formula  space group  system  method  remark  result
clean (100) surface of silicon with p(2×2) ordering of buckled dimers  -  surface Si atom (bonded to 3 Si, and to Hf of the adsorbate; 0.2 Å below the adsorbate-free surface's top heavy atom; one of 2 alike) beside the adsorbed product of the step HfCl4 → HfCl3* + Cl*, at a coverage of 0.85/nm²  r2SCAN on r2SCAN+rVV10 geometries  the product may have lower forms  ground-state QTAIM charge of Si -0.16 e; Bader atomic charge q(Si) in the core-hole final state, hole charge counted -1.33 e; highest minus lowest initial-state Si 2p3/2 core-level shift (CLS) among like atoms 0.20 eV
dried amorphous SiO2 surface with strained, exposed Si and a free OH density of 1.4 nm⁻²  -  surface Si atom (bonded to 3 O, and to O of the adsorbate; 1.6 Å below the adsorbate-free surface's top heavy atom) beside reacted Hf(OMe)4 (split into C3H9HfO3 (on O and Si) and CH3O (on Si)), at a coverage of 0.69/nm²  r2SCAN on r2SCAN+rVV10 geometries  one small patch, and a learned potential made the glass; the surface is metastable, as it has a lower form; other products may be lower  ground-state QTAIM charge of Si 3.22 e; Bader atomic charge q(Si) in the core-hole final state, hole charge counted 3.42 e
β-Si3N4  P63/m  Ge on N's site, charge -1, on the N site with 3 Si at 1.73 to 1.74 Å, atom: Si with 3 N at 1.75 to 1.77 Å and 1 Ge at 2.21 Å, 1.8 Å from the defect  r²SCAN  -  Si Bader charge q (ground state) 2.29 e; Δq_Bader(Si) relative to the pristine bulk -0.82 e